First-principles data

r2SCAN on HSE06 geometries predicts that an O-for-N substitution complexed with a N-site vacancy in beta-trisilicon tetranitride (charge +1, spin 1/2, on the N site with 3 Si at a mean 1.73 Å and the N site with 3 Si at a mean 1.74 Å, about Cs symmetry, nucleus: N with 3 Si at 1.71 to 1.73 Å, 2.79 Å from the atom with the most spin) (remark: this charge is never the stable one; in a test radical the isotropic part was over 25% off the all-electron value) has an isotropic ¹⁴N hyperfine coupling a of 30.3 MHz and an axial ¹⁴N hyperfine coupling b (A∥ = a + 2b) of 7.10 MHz.